Compound & Symmetry & System & Theory & Remark & Result \\
\hline
monoclinic Ba(BrO3)2·H2O & No. 15 & p-type carriers & HSE06+SOC & The holes are so heavy that they may hop rather than move in bands, which the calculation assumes & thermoelectric power at 900 K and a carrier density of 1e+18 cm⁻³ 834 uV/K; thermoelectric power at 900 K and a carrier density of 1e+19 cm⁻³ 636 uV/K; thermoelectric power at 900 K and a carrier density of 1e+20 cm⁻³ 437 uV/K; thermoelectric power at 900 K and a carrier density of 1e+21 cm⁻³ 237 uV/K \\
orthorhombic Zr2CuGe4 & No. 63 & p-type carriers & r2SCAN+SOC & The undoped crystal's own electrons and holes change the coefficient by 10 μV/K or more up to 10²¹ per cm³ at 300 K, up to 10²¹ at 600 K and up to 10²¹ at 900 K, and the second set's often at heavier doping and lower temperature too. Those values hang on the overlap, and on giving electrons and holes the same relaxation time & thermoelectric power at 900 K and a carrier density of 1e+18 cm⁻³ 12 uV/K; thermoelectric power at 900 K and a carrier density of 1e+19 cm⁻³ 12 uV/K; thermoelectric power at 900 K and a carrier density of 1e+20 cm⁻³ 12 uV/K; thermoelectric power at 900 K and a carrier density of 1e+21 cm⁻³ 7 uV/K \\
hexagonal SrAl12O19 & No. 194 & p-type carriers & r2SCAN+SOC & - & thermoelectric power at 900 K and a carrier density of 1e+18 cm⁻³ 677 uV/K; thermoelectric power at 900 K and a carrier density of 1e+19 cm⁻³ 479 uV/K; thermoelectric power at 900 K and a carrier density of 1e+20 cm⁻³ 282 uV/K; thermoelectric power at 900 K and a carrier density of 1e+21 cm⁻³ 101 uV/K \\
Nb2PdS6 & C2/m & holes & HSE06+SOC & - & thermoelectric power at 900 K and a carrier density of 1e+18 cm⁻³ 1 uV/K \\